First-principles data

We ran RPBE//r2SCAN+rVV10 on tris(tert-butoxy)(hydroxy)silane adsorbed on bare W(110) (1.13 nm² cell) (remark: not checked against measurements; crowded by its periodic images; the adsorbed molecule has a nearly broken bond) and found that its molecular adsorption energy (negative if bound) is 1.51 eV. When Nb(CH3)Cl2 adsorbed on Si-terminated NbSi2(10-12) is calculated with rev-vdW-DF2 (remark: this method missed its lab check; the surface itself rearranges), the formation energy (against Nb(s), CH4(g), HCl(g) and H2(g)) is -2.87 eV. We ran DFT (LDA) on non-polar orthorhombic (Pbcn) HfO2 with Sc on 6.25% of the cation sites and compensating vacancies on 1.56% of the O sites (clamped to the polar phase's (001) plane at -3% biaxial strain, in its own lowest orientation, one quasi-random Hf30Sc2O63 cell) (remark: not checked against measurements) and found that its shortest edge of the pseudocubic cell is 4.827 Å, its middle edge of the pseudocubic cell is 5.019 Å and its longest edge of the pseudocubic cell is 5.687 Å. When the gas-phase dissociative electron attachment e⁻ + MeCpH → MeCp + H⁻ (parent molecule: 1-methylcyclopentadiene) is calculated with ωB97M-V//ωB97X-D3(BJ) (remark: not checked against measurements), the thermochemical threshold energy at 0 K is 2.61 eV. When the etch step (*Ge)SiF3 + *Ge-F → *Ge + *Ge + SiF4(g) (SiF4 leaving, with a neighbour's F; once the site has reacted with 2 F2) on Si0.5Ge0.5(100)-(2×1), with one F on each dimer atom (at a site where one Si atom starts bonded to F at 1.56, F at 1.59, F at 1.59, Ge at 2.36 Å, 1.22 nm² cell) is calculated with HSE06-D3(BJ)//r2SCAN+rVV10 (remark: not checked against measurements; one random arrangement of the alloy), the reaction energy (to the adsorbed products, before desorption) is -0.73 eV. We ran DFT-PBEsol on the band of the O-H stretch of OH bonded to Ge (one mode per cell) at the reacting site after the step O-H* + SiMe3(NMe2) → O-SiMe3* + HNMe2 on Ge(100)-(2×1) surface made up of H–Ge–Ge–OH dimers with all OH groups on one side of the row (slab model with a cell area of 1.3 nm²) (remark: the product may have lower forms) and found that its harmonic wavenumber is 3677 cm-1. When an O atom (of a hydroxyl; neighbours Ga at 1.94 Å (which has 5 O), Zn at 2.03 Å (4 O); H at 0.968 Å; 0.97 Å from the defect) at interstitial H (charge +1; as a hydroxyl; nearest metals Ga at 2.5 Å, Zn at 2.5 Å, Zn at 2.6 Å, Zn at 2.7 Å and In at 2.8 Å) in a-InGaZnO (In:Ga:Zn = 1:1:4) is calculated with DFT (r2SCAN) (remark: such values missed their lab check; a learned potential made the glass), the quadrupole coupling C_Q of ¹⁷O is -7.27 MHz and the field-gradient asymmetry η is 0.48. We ran HSE06 (partly with r2SCAN force constants) + T-matrix and Boltzmann transport on S on N's site in β-Si3N4 in P63/m (2c (on the threefold axis) N site, charge +1, no free-carrier scattering, 1e20 defects/cm³, averaged over directions) (remark: the same calculation in r2SCAN missed its lab check on dopants that give free carriers; the defect's scattering is probably a little low; this method makes the pure crystal's conductivity far too high) and found that its added thermal resistivity at 300 K is 3.2 m K/kW. We ran rev-vdW-DF2//r2SCAN+rVV10 on the reaction MoCl5 → MoCl4* + Cl* on disordered RuO2 layer on Ru(0001), with 3.8 OH per nm² (a model of ruthenium's native oxide) (1.57 nm² cell) (remark: r2SCAN+rVV10 missed its lab check on barriers; a lower path may exist; includes a change of the surface's moments; includes a rearrangement of the surface; its electronic state is in doubt; one patch of a glass that a learned potential made; other bonds change too) and found that its activation barrier (from the adsorbed state) is 0.41 eV. We ran DFT (r2SCAN) on a Zn atom (bonded to 4 O; 3.45 Å from the defect) at interstitial H (charge -1; as a hydroxyl; nearest metals Ga at 2.4 Å, In at 2.6 Å, In at 2.7 Å, In at 3.2 Å and In at 3.2 Å) in a-InGaZnO (In:Ga:Zn = 2:2:1) (remark: such values missed their lab check; a learned potential made the glass; metals trap two of the electrons, and in HSE06 such forms are almost never as stable as charge +1; includes a lasting rearrangement of the glass) and found that its quadrupole coupling C_Q of ⁶⁷Zn is -14.8 MHz and its field-gradient asymmetry η is 0.82. We ran r2SCAN+rVV10 on isolated Ca atom on substrate-free single-layer h-BN with a 21.8° misorientation tilt boundary of pentagons and heptagons having homonuclear N-N bonds (at the saddle point for penetration through the sheet) and found that its height above the sheet's mid-plane is -0.14 Å, its Bader charge of Ca is 1.48 e, its Hirshfeld moment of Ca is 0.00 μB, its net spin moment is 0 μB, its shortest Ca-N distance is 2.08 Å and its shortest Ca-B distance is 2.42 Å. When the gas-phase EI fragmentation pathway SiH(NSi2H6) + e⁻ → [SiH]⁺ + NSi2H6 + 2e⁻ is calculated with B2GP-PLYP-D3(BJ)//ωB97X-D3(BJ) (remark: not checked against measurements), the thermochemical threshold energy at 0 K is 12.56 eV.